Computed values

[MACE-MPA-0 (machine-learned potential)] orthorhombic intermetallic CrFeIr₂ [#25]: formation energy = -0.14 eV per atom